Calculated properties

Calculations on the reaction O-H* + WF6 → O-WF5* + HF (first ligand exchange) on hydroxylated m-ZrO2(-111) (2.3 terminal OH, 2.3 bridging OH and 2.3 H2O nm⁻²) (lateral cell size 1.33 nm²) with r²SCAN+rVV10 (remark: this method missed its lab check on barriers; a higher saddle may lie on the way; the saddle covers only a later part of the step) yield a reaction barrier with respect to the adsorbed initial state of 0.62 eV, a transition-state energy relative to the separated reactants of -1.41 eV and an overall barrier for reaction and desorption, taken as the largest uphill energy difference from any earlier to any later state of 0.62 eV.